Simulation summary

HfTiN2 (space group Pmmn), (010) surface, 6.6 Å film / DFT (LDA) (remark: doubtful: it includes the strain energy of another functional's geometry) / γ_surf 1.92 J m⁻²
Al2NP(11-20) slab (space group R3m, rhombohedral), 5.2 Å thick film / PET-OMAD-S (machine-learned potential) / γ_surf 0.90 J m⁻²
orthorhombic ZnGeN2(100) slab, 8.3 Å thick film / MACE-MPA-0 (machine-learned potential) / γ_surf 1.50 J m⁻²
PdSe (space group P63/mmc), (11-20) surface, 3.8 Å film / DFT-r2SCAN / γ_surf 0.45 J m⁻²
niobium phosphide (NbP) (space group I41md, tetragonal), (110) surface, 4.7 Å thick film / DFT-r2SCAN / γ_surf 2.08 J m⁻²
ordered Ga0.5Al0.5N(11-20) slab (space group P3m1, trigonal), 4.7 Å thick film / DFT-PBEsol / γ_surf 2.21 J m⁻²
Cs2Se (space group Pnma), (001) surface, 10.7 Å film / CHGNet 0.3.0 (machine-learned potential) / γ_surf 0.05 J m⁻²
ordered Sc0.8In0.2N(100) slab (space group I4/m, tetragonal), 14.4 Å thick film / DFT-PBE / γ_surf 1.45 J m⁻²
MnP-type NiSi(100) slab, 12.8 Å thick film / SevenNet-0 (machine-learned potential) / γ_surf 1.68 J m⁻²
intermetallic CuAl2(010) slab (space group Cmmm, orthorhombic), 17.4 Å thick film / DFT (LDA) (remark: doubtful: it includes the strain energy of another functional's geometry) / γ_surf 1.33 J m⁻²
Sc2AlN3 (space group P-3m1), (10-10) surface, 8.1 Å film / PET-OMat-S (machine-learned potential) / γ_surf 2.76 J m⁻²
CrNb2CN2 (space group Immm), (001) surface, 18.4 Å film / DFT-PBE (remark: doubtful: it includes the strain energy of another functional's geometry) / γ_surf 1.66 J m⁻²
tin hafnium germanide (SnHfGe2) (space group R3m, rhombohedral), (11-20) surface, 13.0 Å thick film / DFT-r2SCAN (remark: doubtful: it includes the strain energy of another functional's geometry) / γ_surf -0.21 J m⁻²
ordered In0.75Ga0.25P(010) slab (space group Cm, monoclinic), 4.1 Å thick film / MACE-MPA-0 (machine-learned potential) / γ_surf 0.50 J m⁻²
rock-salt BaTe(110) slab, 9.8 Å thick film / MACE-MPA-0 (machine-learned potential) / γ_surf 0.49 J m⁻²
AlBN2 (space group P3m1), (11-20) surface, 5.7 Å film / DFT-PBE / γ_surf -0.01 J m⁻²
scandium phosphide (ScP) (space group P63/mmc, hexagonal), (11-20) surface, 9.2 Å thick film / DFT-PBEsol / γ_surf 1.61 J m⁻²
B20 RuSi(001) slab, 7.0 Å thick film / SevenNet-l3i5 (machine-learned potential) / γ_surf 1.80 J m⁻²
AlBNP(11-20) slab (space group P3m1, trigonal), 6.3 Å thick film / PET-OMAD-S (machine-learned potential) / γ_surf 1.45 J m⁻²
Ga5P2As3 (space group Imm2), (100) surface, 7.9 Å film / DFT-PBEsol / γ_surf 0.76 J m⁻²
magnesium sulfide (MgS2) (space group R-3m, rhombohedral), (11-20) surface, 9.8 Å thick film / MACE-MPA-0+D3(BJ) (machine-learned potential) / γ_surf 0.88 J m⁻²
MgCd2SeTe2 (space group P3m1), (11-20) surface, 4.5 Å film / DFT-r2SCAN / γ_surf 0.27 J m⁻²
marcasite-type FeP2(010) slab, 14.0 Å thick film / PET-OMat-S (machine-learned potential) / γ_surf 1.68 J m⁻²
bcc Mo(110) slab, 13.4 Å thick film / PET-MAD-S 1.6 (machine-learned potential) / γ_surf 3.02 J m⁻²; vs experiment: Mo (bcc, Im-3m): mean surface energy 2.2 J/m²